crystal, space group, case, functional, remark, result
IrCu5, No. 155, -, r²SCAN+rVV10, -, density of states within about 0.2 eV of the Fermi energy 0.441 states/eV per atom
Mn2Fe3Pt2Ni, No. 25, P = 3 GPa, r2SCAN, not the ground state, density of states within about 0.2 eV of the Fermi energy 0.594 states/eV per atom; spin polarization near the Fermi level -49.69 %; largest local spin magnetic moment μ_spin 3.885 μB
Rb2ScRuO6, No. 225, fixed K2ScRuO6 cell, r2SCAN, -, density of states within about 0.2 eV of the Fermi energy 0.413 states/eV per atom; VRH shear modulus G 96.57 GPa; Hill-averaged Young's modulus 243.2 GPa; C11 321.4 GPa; C12 91.93 GPa; C44 86.05 GPa
Bi5As4Te, Immm, at 2 GPa, r2SCAN, -, density of states within about 0.2 eV of the Fermi energy 0.348 states/eV per atom